{"formula": "lanthanum gold silver silicide La₂AuAgSi₂", "sg": "P-6m2", "xc": "DFT (r2SCAN)", "theoretical electronic band gap [eV]": 0.00}
{"formula": "Ag-Cu-Al compound Ag₂Cu₂Al", "sg": "Imm2", "xc": "DFT (LDA)", "theoretical electronic band gap [eV]": 0.00}
{"formula": "SnO", "sg": "Pmn21", "case": "+3.6% shear strain between [001] and [010]", "xc": "HSEsol", "theoretical electronic band gap [eV]": 1.99, "measured": "unstrained SnO (P4/nmm): band gap = 0.7 eV"}
{"formula": "vanadium indium oxide VIn₃O₆", "sg": "R3", "case": "AFM stacking of FM (0001) layers", "xc": "hybrid DFT (HSE06)", "remark": "doubtful: the k-points may have missed a band edge, or a crossing of bands", "theoretical electronic band gap [eV]": 1.53}
{"formula": "A15 V₃Pt", "case": "pressure: 3 GPa", "xc": "DFT (PBEsol)", "theoretical electronic band gap [eV]": 0.00, "measured": "V3Pt (A15, Pm-3n) at ambient pressure: band gap = 0 eV (a metal, no gap)"}
{"formula": "Al4 In1 N1 P4", "sg": "R3m", "xc": "hybrid DFT (HSE06)", "theoretical electronic band gap [eV]": 0.50}
{"formula": "V-Co compound V₁₁Co", "sg": "Immm", "xc": "hybrid DFT (HSE06)", "theoretical electronic band gap [eV]": 0.00}
{"formula": "As1 Cd6 Cs3 P5 Rb3", "sg": "P31m", "case": "uniaxial strain ∥ [1-100]: -0.75%", "xc": "hybrid DFT (HSE06)", "theoretical electronic band gap [eV]": 0.83}
{"formula": "La2Ru3Pd4", "sg": "Fmmm", "xc": "hybrid DFT (HSE06)", "theoretical electronic band gap [eV]": 0.00}
{"formula": "Ag2 Cd1 S1 Te1", "sg": "P3m1", "case": "keeping the Na₂CdSTe lattice", "xc": "DFT (PBEsol)", "theoretical electronic band gap [eV]": 0.00}
{"formula": "Nb-Cu-Pt compound Nb₁₆CuPt", "sg": "Cmmm", "case": "(010) biaxial strain, ε = +1.6%", "xc": "hybrid DFT (HSE06)", "theoretical electronic band gap [eV]": 0.00}
{"formula": "lanthanum scandium tungsten oxide LaScWO₆", "sg": "P312", "xc": "DFT (PBEsol)", "theoretical electronic band gap [eV]": 3.36}